First-principles data

rhombohedral Hg₃SeTe₃Zn (R3m, #160); PET-OMAD-S (machine-learned potential); V/N: 31.5 Å3/atom
In2Ga2PSb3 (P3m1), +1.6% uniaxial strain along [0001]; GGA-PBEsol; V/N: 29.6 Å3/atom